Simulation summary

Within r²SCAN+U, YFeCrO5 (space group P2_1/c) is found to have an opposite-spin valence band edge below the VBM of 0.32 eV and an energy separation between the spin-up and spin-down conduction band minima of 1.66 eV. Within r²SCAN+U, Sr2NiF6 (space group P4_2/mnm) is found to have an opposite-spin valence band edge below the VBM of 0.26 eV and an energy separation between the spin-up and spin-down conduction band minima of 0.16 eV. Within r²SCAN+rVV10, C15H13Cl3EuN3O (space group P-1) is found to have an opposite-spin valence band edge below the VBM of 0.00 eV and an energy separation between the spin-up and spin-down conduction band minima of 2.77 eV. Cr2PaTiO8 (space group I-4m2) was studied in r²SCAN+U, where its opposite-spin valence band edge below the VBM equals 1.39 eV and its energy separation between the spin-up and spin-down conduction band minima equals 0.42 eV. Within r²SCAN+U, Rb2LiPuBr5 (space group Cmc2_1) is found to have an opposite-spin valence band edge below the VBM of 3.89 eV and an energy separation between the spin-up and spin-down conduction band minima of 0.48 eV. Within r²SCAN+U, bonattite (CuSO4·3H2O) is found to have an opposite-spin valence band edge below the VBM of 0.17 eV and an energy separation between the spin-up and spin-down conduction band minima of 3.02 eV. RbGd(SO4)2·H2O (space group P2_1/c) was studied in r²SCAN, where its opposite-spin valence band edge below the VBM equals 0.01 eV and its energy separation between the spin-up and spin-down conduction band minima equals 1.46 eV. Fr3NpF7 (space group Cm) was studied in r²SCAN+U, where its opposite-spin valence band edge below the VBM equals 2.08 eV and its energy separation between the spin-up and spin-down conduction band minima equals 0.57 eV. Within r²SCAN+U, K2MnV4O12 (space group P2_1/c) is found to have an opposite-spin valence band edge below the VBM of 1.62 eV and an energy separation between the spin-up and spin-down conduction band minima of 0.13 eV. Within r²SCAN+rVV10, C14H12CuN2O10 (space group P-1) is found to have an opposite-spin valence band edge below the VBM of 0.14 eV and an energy separation between the spin-up and spin-down conduction band minima of 0.28 eV. Cd2RhF8 (space group C2/m) was studied in r²SCAN, where its opposite-spin valence band edge below the VBM equals 0.28 eV and its energy separation between the spin-up and spin-down conduction band minima equals 1.74 eV. Within r²SCAN+U+rVV10, Rb3Ti2Br9 (space group Cmc2_1) is found to have an opposite-spin valence band edge below the VBM of 1.04 eV and an energy separation between the spin-up and spin-down conduction band minima of 0.51 eV. Within r²SCAN+U+rVV10, NiFe2I6Br2 (space group P-3) is found to have an opposite-spin valence band edge below the VBM of 0.24 eV and an energy separation between the spin-up and spin-down conduction band minima of 0.48 eV. Within r²SCAN+U, Na2CaNpF8 (space group I-4m2) is found to have an opposite-spin valence band edge below the VBM of 1.95 eV and an energy separation between the spin-up and spin-down conduction band minima of 0.99 eV. K3InNp2S6 (space group C2/m) was studied in r²SCAN+rVV10, where its opposite-spin valence band edge below the VBM equals 2.14 eV and its energy separation between the spin-up and spin-down conduction band minima equals 0.34 eV. K2V3O8 (space group P4bm) was studied in r²SCAN+U, where its opposite-spin valence band edge below the VBM equals 2.09 eV and its energy separation between the spin-up and spin-down conduction band minima equals 0.06 eV. Within r²SCAN+U+rVV10, KMnVCl6 (space group P312) is found to have an opposite-spin valence band edge below the VBM of 1.25 eV and an energy separation between the spin-up and spin-down conduction band minima of 1.30 eV. Within r²SCAN+U, Cs2NaNiF6 (space group C2/m) is found to have an opposite-spin valence band edge below the VBM of 0.81 eV and an energy separation between the spin-up and spin-down conduction band minima of 1.44 eV. Within r²SCAN, Ce2Hf2O5S2 (space group I4/mmm) is found to have an opposite-spin valence band edge below the VBM of 2.04 eV and an energy separation between the spin-up and spin-down conduction band minima of 0.17 eV. Within r²SCAN, Mg3Al7Si4O22 (space group Amm2) is found to have an opposite-spin valence band edge below the VBM of 0.60 eV and an energy separation between the spin-up and spin-down conduction band minima of 3.20 eV. GdCrO4 (space group I4_122) was studied in r²SCAN+U, where its opposite-spin valence band edge below the VBM equals 2.14 eV and its energy separation between the spin-up and spin-down conduction band minima equals 0.67 eV. Within r²SCAN+U, InAlVF6 (space group P312) is found to have an opposite-spin valence band edge below the VBM of 2.02 eV and an energy separation between the spin-up and spin-down conduction band minima of 0.04 eV. Within r²SCAN+U+rVV10, CsLaCoCl6 (space group C2) is found to have an opposite-spin valence band edge below the VBM of 0.07 eV and an energy separation between the spin-up and spin-down conduction band minima of 1.26 eV. Fe10OF19 (space group Amm2) was studied in r²SCAN+U, where its opposite-spin valence band edge below the VBM equals 0.18 eV and its energy separation between the spin-up and spin-down conduction band minima equals 2.00 eV. Within r²SCAN, Eu2PdH4 (space group Pnma) is found to have an opposite-spin valence band edge below the VBM of 1.23 eV and an energy separation between the spin-up and spin-down conduction band minima of 0.55 eV. Within r²SCAN+rVV10, CrGeTe3 (space group R-3) is found to have an opposite-spin valence band edge below the VBM of 0.07 eV and an energy separation between the spin-up and spin-down conduction band minima of 0.17 eV. Rb4VS4 (space group P4_2/nmc) was studied in r²SCAN+rVV10, where its opposite-spin valence band edge below the VBM equals 1.56 eV and its energy separation between the spin-up and spin-down conduction band minima equals 0.74 eV. RbMnVO4 (space group P63) was studied in r²SCAN+U, where its opposite-spin valence band edge below the VBM equals 0.65 eV and its energy separation between the spin-up and spin-down conduction band minima equals 0.07 eV. Within r²SCAN, CuHf2F11 (space group C2/c) is found to have an opposite-spin valence band edge below the VBM of 0.03 eV and an energy separation between the spin-up and spin-down conduction band minima of 5.72 eV. Bi6PuO12 (space group P-1) was studied in r²SCAN+U, where its opposite-spin valence band edge below the VBM equals 0.14 eV and its energy separation between the spin-up and spin-down conduction band minima equals 0.74 eV. Within r²SCAN+rVV10, Am(SO4)2·4H2O (space group Fddd) is found to have an opposite-spin valence band edge below the VBM of 0.23 eV and an energy separation between the spin-up and spin-down conduction band minima of 2.05 eV. Cs2UI4Cl2 (space group C2/m) was studied in r²SCAN+U, where its opposite-spin valence band edge below the VBM equals 0.38 eV and its energy separation between the spin-up and spin-down conduction band minima equals 0.96 eV.